DFT results

- aluminium (Fm-3m), random substitution of aluminum by argon, 5.8 defects per 100 lattice sites: DFT (PBEsol) (remark: the lattice partly rebuilt itself on relaxing; a cell changed shape, which a film might not allow) typical d_NN(Ar–Ar) 3.05 Å, typical nearest-neighbor distance from Ar to Al 3.14 Å, typical d_NN(Al–Al) 2.73 Å